{"compound": "TbNi2Al", "space_group": "P63/mmc", "system": "(10-12) surface, no spin", "method": "r²SCAN", "surface energy γ [J/m^2]": 1.63}
{"compound": "SbAs(0001) surface", "space_group": "R3m, No. 160", "method": "optB86b-vdW", "surface energy γ [J/m^2]": 0.36}
{"compound": "MgAg₂Zn(111) surface", "space_group": "Fm3̄m, No. 225", "method": "r2SCAN+rVV10", "surface energy γ [J/m^2]": 1.33}
{"compound": "C₆Te₂F₁₂(102) surface", "space_group": "P2₁/c, No. 14", "method": "r2SCAN+rVV10", "surface energy γ [J/m^2]": 0.14}
{"compound": "Ti₃WMo₂B₄(011) surface", "space_group": "Amm2, No. 38", "method": "r²SCAN", "surface energy γ [J/m^2]": 3.28}
{"compound": "Ta₄W₃(107) surface", "space_group": "I4/mmm, No. 139", "method": "r²SCAN", "surface energy γ [J/m^2]": 2.97}
{"compound": "SrCa₇Zn₈O₁₆(112̄) surface", "space_group": "Cm, No. 8", "method": "r²SCAN", "surface energy γ [J/m^2]": 1.15}
{"compound": "Hg₂I₃Br(001) surface", "space_group": "Cm, No. 8", "method": "r2SCAN+rVV10", "surface energy γ [J/m^2]": 0.11}
{"compound": "V₂Cu₃Sb₄(101̄0) surface", "space_group": "P6₃/mmc, No. 194", "method": "r²SCAN", "surface energy γ [J/m^2]": 0.98}
{"compound": "Sr₄CoTaO₈(010) surface", "space_group": "Cmmm, No. 65", "system": "spin-paired calculation", "method": "r²SCAN", "surface energy γ [J/m^2]": 0.75}
{"compound": "Ta5GaSn2", "space_group": "I4/mcm", "system": "(101) surface", "method": "r²SCAN", "surface energy γ [J/m^2]": 1.83}
{"compound": "ZnMoN2", "space_group": "P63mc", "system": "(20-25) surface", "method": "r2SCAN+rVV10", "surface energy γ [J/m^2]": 2.62}
{"compound": "Al₂CTe(011) surface", "space_group": "Pna2₁, No. 33", "method": "r²SCAN", "surface energy γ [J/m^2]": 1.05}
{"compound": "Ni₄Pt₅(110) surface", "space_group": "I4/mmm, No. 139", "method": "r²SCAN", "surface energy γ [J/m^2]": 2.07}
{"compound": "ZnSO4", "space_group": "F-43m", "system": "(110) surface", "method": "r2SCAN+rVV10", "surface energy γ [J/m^2]": 0.34}
{"compound": "PtIn(101) surface", "space_group": "C2/m, No. 12", "method": "r²SCAN", "surface energy γ [J/m^2]": 1.16}
{"compound": "CaIr₂O₆(101̄2) surface", "space_group": "P3̄1m, No. 162", "method": "r²SCAN", "remark": "perhaps lowered by a distortion", "surface energy γ [J/m^2]": 0.91}
{"compound": "chalcopyrite BeSnAs2", "space_group": "I-42d", "system": "(116) surface", "method": "r2SCAN+rVV10", "surface energy γ [J/m^2]": 1.04}
{"compound": "PbSnS₂(010) surface", "space_group": "Pmc2₁, No. 26", "method": "r2SCAN+rVV10", "surface energy γ [J/m^2]": 0.44}
{"compound": "Ca₂MgIrO₆(010) surface", "space_group": "P2₁/c, No. 14", "method": "r²SCAN", "surface energy γ [J/m^2]": 1.33}
{"compound": "Sc₅Rh₂Ga₄(230) surface", "space_group": "Pbam, No. 55", "method": "r²SCAN", "surface energy γ [J/m^2]": 1.57}
{"compound": "Rh₂ZrGa(114) surface", "space_group": "I4/mmm, No. 139", "method": "r²SCAN", "surface energy γ [J/m^2]": 2.01}
{"compound": "Li2Nb4O11", "space_group": "C2/c", "system": "(11-1) surface", "method": "r²SCAN", "surface energy γ [J/m^2]": 0.80}
{"compound": "Ti₄N(100) surface", "space_group": "Pm3̄m, No. 221", "method": "r²SCAN", "surface energy γ [J/m^2]": 1.87}
{"compound": "UPt₈(411) surface", "space_group": "I4/mmm, No. 139", "method": "r²SCAN", "surface energy γ [J/m^2]": 1.71}
{"compound": "CuIn₈(PF₆)₇F₆(011̄) surface", "space_group": "P1, No. 1", "method": "r²SCAN", "surface energy γ [J/m^2]": 0.12}
{"compound": "CuPtSbS₂(010) surface", "space_group": "Cmc2₁, No. 36", "method": "r2SCAN+rVV10", "surface energy γ [J/m^2]": 0.65}
{"compound": "Ba₃Sb₂O₈(101̄1) surface", "space_group": "R3̄m, No. 166", "method": "r²SCAN", "surface energy γ [J/m^2]": 0.60}
{"compound": "Hf3NiGe3", "space_group": "C2/m", "system": "(001) surface, no spin", "method": "r²SCAN", "surface energy γ [J/m^2]": 1.53}
{"compound": "TlAgTe₂(102) surface", "space_group": "P4/nmm, No. 129", "method": "r2SCAN+rVV10", "remark": "perhaps lowered by a distortion", "surface energy γ [J/m^2]": 0.42}
{"compound": "Co₂Ir(010) surface", "space_group": "Cmcm, No. 63", "method": "r2SCAN+rVV10", "surface energy γ [J/m^2]": 2.31}
{"compound": "BaIrIn₂(041) surface", "space_group": "Cmcm, No. 63", "method": "r²SCAN", "surface energy γ [J/m^2]": 0.77}